| crystal | case | theory | remark | result |
|---|---|---|---|---|
| Si₂=N• dangling bond with added F near the polar-face Si3N4/GaN interface | depth 1.8 Å in a-Si3N4 from interface 2 with the N face (000-1) of GaN | hybrid DFT (HSE06) | one site in one model; this method missed its lab check | isotropic part of the 14N hyperfine tensor at the atom with the largest spin, charge state +1 36.2 MHz |
| an Al vacancy near the interface of SiO2 on the polar faces of Al0.25Ga0.75N | 1.4 Å into the Al0.25Ga0.75N from interface 2, the N face, (000-1), of Al0.25Ga0.75N against SiO2, at a site bonded to 4 N | hybrid DFT (HSE06) | one site in one model; this method missed its lab check | isotropic part of the 14N hyperfine tensor at the atom with the largest spin, charge state +2 24.5 MHz |
| nitrogen substituting for oxygen near the interface of amorphous Al2O3 on amorphous In3GaZn2O8 | distance to interface 1 = 0.1 Å, in a-In3GaZn2O8, nearest neighbors 1 × Al, 1 × Ga, 1 × In | hybrid DFT (HSE06) | one site in one model; this method missed its lab check | isotropic part of the 14N hyperfine tensor at the atom with the largest spin, charge state 0 31.0 MHz |
| a Ga vacancy near the interface of pseudomorphic Al0.5Ga0.5N on GaN(0001) | 3.5 Å into the Al0.5Ga0.5N from interface 2, the N face, (000-1), of GaN against Al0.5Ga0.5N, at a site bonded to 4 N | hybrid DFT (HSE06) | one site in one model; this method missed its lab check | isotropic part of the 14N hyperfine tensor at the atom with the largest spin, charge state 0 10.4 MHz |
| Ga vacancy near the interface of coherently strained Al0.25Ga0.75N on GaN(0001) | interface 1: Ga-polar GaN(0001) against Al0.25Ga0.75N, site 6.2 Å into GaN with 4 N neighbours | hybrid DFT (HSE06) | one site in one model; this method missed its lab check | isotropic part of the 14N hyperfine tensor at the atom with the largest spin, charge state 0 12.6 MHz |
| an O vacancy with added N near the interface of amorphous SiO2 on β-Ga2O3(-201) | 1.0 Å into the β-Ga2O3 from interface 1 | hybrid DFT (HSE06) | one site in one model; this method missed its lab check | isotropic part of the 14N hyperfine tensor at the atom with the largest spin, charge state 0 27.1 MHz |
| V_Al near the Al2O3/Al0.25Ga0.75N(0001) interface | interface 1: Ga-polar Al0.25Ga0.75N(0001) against Al2O3, site 6.0 Å into Al0.25Ga0.75N with 4 N neighbours | hybrid DFT (HSE06) | one site in one model; the defect moves or rebonds away from this site; this method missed its lab check | isotropic part of the 14N hyperfine tensor at the atom with the largest spin, charge state +4 31.0 MHz |
| N on O's site near the interface of SiO2 on the polar faces of GaN | 2.3 Å into the amorphous SiO2 from interface 1, the Ga face, (0001), of GaN against SiO2, at a site bonded to 2 Si | hybrid DFT (HSE06) | one site in one model; this method missed its lab check | isotropic part of the 14N hyperfine tensor at the atom with the largest spin, charge state 0 24.4 MHz |
| N_O with added H near the a-SiO2/a-InGaZnO4 interface | in the amorphous InGaZnO4, 6.3 Å away from interface 2 | hybrid DFT (HSE06) | one site in one model; this method missed its lab check | isotropic part of the 14N hyperfine tensor at the atom with the largest spin, charge state +1 30.8 MHz |
| O-deficient site (V_O) with added N close to the a-Al2O3/a-InGaZnO4 interface | in the amorphous Al2O3, 0.6 Å away from interface 1 | hybrid DFT (HSE06) | one site in one model; the passivant doesn't stay bonded at the defect; its depth differs with its charge; this method missed its lab check | isotropic part of the 14N hyperfine tensor at the atom with the largest spin, charge state +4 43.6 MHz |
| O vacancy with 2 N in place of 2 O beside it near the interface of orthorhombic Hf0.5Zr0.5O2(100) on amorphous Al2O3 | in the amorphous Al2O3, 0.0 Å away from interface 1 | hybrid DFT (HSE06) | one site in one model; this method missed its lab check | isotropic part of the 14N hyperfine tensor at the atom with the largest spin, charge state +1 20.1 MHz |
| N_O near the SiO2/Si3N4 interface | site in the amorphous SiO2 film, 5.2 Å off interface 2, CN = 2 (Si) | hybrid DFT (HSE06) | one site in one model; this method missed its lab check | isotropic part of the 14N hyperfine tensor at the atom with the largest spin, charge state 0 24.1 MHz |
| near-interface Ga vacancy, Si3N4 on the polar faces of Al0.25Ga0.75N | IF 1, metal-face (0001) Al0.25Ga0.75N against Si3N4, depth 5.8 Å in Al0.25Ga0.75N, NN: 4 N | hybrid DFT (HSE06) | one site in one model; the defect moves or rebonds away from this site; this method missed its lab check | isotropic part of the 14N hyperfine tensor at the atom with the largest spin, charge state +4 30.9 MHz |